Computed values

HSE predicts that Na<sub>2</sub>ZnTiSSe<sub>3</sub> (No. 8) (remark: doubtful) has a hole eff. mass (directional harmonic avg.) of 0.938 m_e. HSE predicts that a neutral Te vacancy (site 7 of 9) in a sheet of Bi3InSb2Te9 (30-atom cell) has an electron affinity χ of 4.39 eV. rMS-RPBEl gives a substitutional S impurity at the N site (next to 5 Hf and 1 Zr) in Hf<sub>5</sub>ZrC<sub>3</sub>N<sub>3</sub> (No. 38) (doped with 8.33% sulfur) a density of states N(E) averaged over approximately E<sub>F</sub> ± 0.4 eV of 0.217 states/eV per atom. r²SCAN gives a (001) slab of MgPd<sub>2</sub> (No. 62) (16.2 Å thick layer) a density of states N(E) averaged over approximately E<sub>F</sub> ± 0.2 eV of 0.351 states/eV per atom. vdW-DF2 gives Cu<sub>3</sub>Ag<sub>3</sub>Sn<sub>2</sub>Sb<sub>2</sub> (No. 6) a formation energy from the elements of 0.14 eV/atom. r²SCAN gives La<sub>2</sub>Cu<sub>3</sub>Pd<sub>3</sub>Al (No. 1) (remark: doubtful: the cell and its end members may not have kept one structure) a mixing energy relative to La<sub>2</sub>Pd<sub>6</sub>Al and La<sub>2</sub>Cu<sub>6</sub>Al in the P-3m1 structure of -1.594 meV/atom. GGA-PBEsol gives Ta3Mo2Rh (Cmmm) a lowest q = 0 optical phonon frequency ν<sub>opt</sub> (minus sign if imaginary) of 102.0 cm-1. r²SCAN predicts that Li substituting for Ag in AgAl7 (Fm-3m) (1 in 4) has a unit cell dimension a of 8.015 Å, an average distance from the dopant site to its 12 nearest neighbors of 2.810 Å and a change in average atomic volume of -0.170 %. HSE gives LiLuSeS (No. 1) an atomic volume of 20.8 Å³/atom. GGA-PBEsol gives the neutral Ge vacancy in Ti<sub>2</sub>NbGe<sub>2</sub> (No. 127) (40 atoms/cell) a density of states N(E) averaged over approximately E<sub>F</sub> ± 0.4 eV of 0.641 states/eV per atom. HSE gives CuAg<sub>3</sub>In<sub>4</sub>Te<sub>8</sub> (No. 160) (remark: doubtful: it includes the strain energy of another functional's geometry) a formation energy from the elements of -0.35 eV/atom. r2SCAN+rVV10 predicts that a substitutional Ti impurity at the Bi site in Bi<sub>2</sub>Se<sub>3</sub> (No. 167) (site fraction 1/12) has a total spin magnetic moment of the cell of 1 μ_B and a maximum local spin moment of 0.873 μ_B. HSE predicts that a (110) slab of Mg<sub>3</sub>Sc<sub>4</sub>Cu (No. 123) (4.6 Å thick layer) has a work function φ of 3.51 eV. WC predicts that a substitutional Ga impurity at the Si site (site 1 of 9) in ordered Sn<sub>0.0625</sub>Ge<sub>0.375</sub>Si<sub>0.5625</sub> (No. 6) (site fraction 1/18) has a calculated HOMO-LUMO energy gap ΔE<sub>HL</sub> of 0.000 eV. OFR2 gives a neutral Nb-on-Hg antisite defect in Hg<sub>2</sub>NbF<sub>6</sub> (No. 162) (27 atoms/cell) a density of states N(E) averaged over approximately E<sub>F</sub> ± 0.4 eV of 0.248 states/eV per atom. r²SCAN gives a (110) slab of Mg<sub>4</sub>ZrZn<sub>5</sub> (No. 123) (9.1 Å thick layer) a calculated E<sub>g</sub> of 0.00 eV.